DD-RSH-CAM predicts that Ba₂ZrTiN₄ in P4mm, #99 has a calculated smallest direct gap of 2.392 eV.